Computed values

Calculations on KO<sub>3</sub>Cl phase II (R3m, rhombohedral) with r2SCAN meta-GGA (remark: doubtful) yield a unit-cell parameter c of 8.337 Å.